Simulation summary

Q: What does HSE06 give for the (010) surface of ZrMo3C2N2 in C2/m (7.4 Å film)?
A: The density of electronic states g(E) within roughly 0.2 eV on either side of the Fermi level is 0.272 states/eV per atom.

Task: estimate the WC result for a (100) thin film of Au<sub>5</sub>Cu (slab thickness of about 10 Å).
Answer: work function 4.79 eV

Q: What does B3PW91 give for BaCoS<sub>2</sub>O<sub>8</sub> in #12?
A: The 589 nm reflectivity is 5.152 %, the real refractive index (589 nm) is 1.587, the 589 nm extinction coefficient is 0.000, the real refractive index (193 nm) is 1.742 and the 193 nm extinction coefficient is 0.018.

Task: estimate the PBEsol result for Cd<sub>2</sub>SSe in #122.
Answer: elastic stiffness constant C<sub>44</sub> 24.13 GPa, Hill-averaged Poisson ratio 0.369, polycrystalline P-wave velocity 3.866 km s⁻¹, polycrystalline shear wave velocity 1.762 km s⁻¹ and Debye characteristic temperature from elastic data 198.5 K

Task: estimate the r2SCAN result for SrMg<sub>4</sub>Pd<sub>2</sub> in #136.
Answer: cell parameter a 8.418 Å and lattice parameter c 4.333 Å

Task: estimate the r2SCAN result for the (110) surface of Sr2Ca2Mg in I4/mmm (5.9 Å film).
Answer: work function 2.62 eV

Task: estimate the HSE06 result for Y<sub>3</sub>RhPd<sub>2</sub>In<sub>2</sub>Sn in #38 (remark: doubtful: it includes the strain energy of another functional's geometry).
Answer: E<sub>form</sub> -1.02 eV atom⁻¹

Task: estimate the WC result for Mg<sub>3</sub>HgSe<sub>4</sub> in #215.
Answer: mean atomic volume 27.2 A^3/atom

Task: estimate the PBEsol result for In substituting for Hf in HfV2MoO10 in Pmn21 (1 in 4).
Answer: net spin magnetic moment per cell 0.997 μ_B and largest atomic spin magnetic moment 0.101 μ_B

Q: What does SevenNet-l3i5 (machine-learned potential) give for Ta<sub>4</sub>NbGe<sub>3</sub> in #140?
A: The softest optical mode frequency at q = 0 (negative if unstable) is 63.11 1/cm.

Task: estimate the PBEsol result for phosphorus on the oxygen site (P<sub>O</sub>) (site 1 of 3) in brownmillerite Sr<sub>2</sub>In<sub>2</sub>O<sub>5</sub> (site fraction 1/20).
Answer: net spin magnetic moment per cell 0.995 μ_B and largest atomic spin magnetic moment 0.325 μ_B

Q: What does PBEsol give for the (010) surface of Ag<sub>2</sub>GeSTe<sub>2</sub> in #36 (7.3 Å thick layer)?
A: The electron affinity χ is 4.61 eV.

Task: estimate the r2SCAN+D3(BJ) result for iodine on the tellurium site (I<sub>Te</sub>) (6-fold site) in Sb<sub>8</sub>Te<sub>3</sub> in #12 (site fraction 1/9).
Answer: density of electronic states g(E) within roughly 0.4 eV on either side of the Fermi level 0.314 states/eV per atom

Q: What does PBEsol give for Ru17PbB18 in R3m?
A: The density of electronic states g(E) within roughly 0.4 eV on either side of the Fermi level is 0.325 states/eV per atom.

Task: estimate the PBEsol result for Sn substituting for In in Sc3In in Pm-3m (1 in 8).
Answer: substitution energy E<sub>sub</sub> -0.66 eV

Q: What does HSE06 give for the (010) surface of In<sub>2</sub>F<sub>3</sub> in #12 (8.6 Å thick layer)?
A: The IP is 5.47 eV.

Q: What does PBEsol give for a neutral germanium antisite on the copper site (Ge<sub>Cu</sub>) (site 1 of 3) in Cu<sub>5</sub>Ge in #65 (simulation box of 36 atoms)?
A: The density of electronic states g(E) within roughly 0.4 eV on either side of the Fermi level is 0.292 states/eV per atom.

Q: What does LDA give for the neutral hydrogen interstitial (H<sub>i</sub>) in La<sub>8</sub>SiGe<sub>5</sub> in #82 (28-atom simulation cell, with respect to the elemental phases) (remark: doubtful: it includes the strain energy of another functional's geometry)?
A: The formation energy E<sub>f</sub> is -0.47 eV.

Task: estimate the r2SCAN+D3(BJ) result for arsenic on the molybdenum site (As<sub>Mo</sub>) in zirconium molybdate in #164 (25% As-doped).
Answer: net spin magnetic moment per cell 1 μ_B and largest atomic spin magnetic moment 0.533 μ_B

Task: estimate the r2SCAN result for Y substituting for Te in α-TeO2 in P41212 (1 in 8).
Answer: cell parameter a 4.943 Å, lattice parameter c 7.393 Å and doped-site bond distance d<sub>avg</sub>, averaged over the 4 nearest neighbours 2.248 Å

Task: estimate the HSE06 result for gold on the nickel site (Au<sub>Ni</sub>) in PdNiGe in #129 (site fraction 1/8).
Answer: substitution energy E<sub>sub</sub> 1.74 eV

Q: What does HSE06 give for a neutral Li interstitial in GeSi4C5 in C2 (40-atom cell)?
A: The computed maximum bandgap in the neighbourhood of the Fermi energy is 1.229 eV and the computed electronic gap between occupied and empty levels is 0.000 eV.

Task: estimate the PBEsol result for a (010) thin film of Co<sub>5</sub>Pt<sub>6</sub>Cu (t<sub>film</sub> ≈ 11 Å, surface ∥ parent {110}_tet, Fe replacing the outermost Co).
Answer: mean nearest-neighbor separation 2.580 Å, geometric thickness (center to center of the outermost atoms) 9.525 Å and distance from a substituent to the closest unsubstituted atom of the slab 2.578 Å

Q: What does LDA give for a sheet of VTe2H in R3m (1 layer)?
A: The electron affinity χ is 4.28 eV.

Task: estimate the HSE06 result for Cu<sub>4</sub>Al<sub>3</sub> in #148.
Answer: density of electronic states g(E) within roughly 0.4 eV on either side of the Fermi level 0.142 states/eV per atom

Task: estimate the HSE06 result for palladium on the iridium site (Pd<sub>Ir</sub>) in rutile iridium oxide (site fraction 1/8).
Answer: substitution energy E<sub>sub</sub> 1.70 eV

Task: estimate the PBEsol result for the (001) surface of Nb<sub>5</sub>Ru<sub>6</sub>Pd in #71 (19.1 Å thick layer).
Answer: work function 4.65 eV

Q: What does r2SCAN give for Mo substituting for Ti in TiNi2ZnAl4 in I4/mmm (1 in 4)?
A: The substitution energy E<sub>sub</sub> is 0.29 eV.

Task: estimate the HSE06 result for a (11-20) thin film of Ba<sub>3</sub>Au (~14 Å thick, outermost Au replaced by Cu).
Answer: computed energy gap 0.00 eV

Task: estimate the HSE06 result for arsenic on the selenium site (As<sub>Se</sub>) in CdAl<sub>4</sub>P<sub>4</sub>Se in #160 (site fraction 1/4).
Answer: computed electronic gap between occupied and empty levels 0.000 eV

Task: estimate the PET-MAD-S 1.6 (machine-learned potential) result for Y<sub>5</sub>RuIr<sub>4</sub> in #123.
Answer: mean atomic volume 19.8 A^3/atom

Task: estimate the PBEsol+U result for chlorine on the oxygen site (Cl<sub>O</sub>) (3-fold site) in InMn<sub>2</sub>GaO<sub>6</sub> in #146 (site fraction 1/24).
Answer: net spin magnetic moment per cell 33 μ_B and largest atomic spin magnetic moment 4.539 μ_B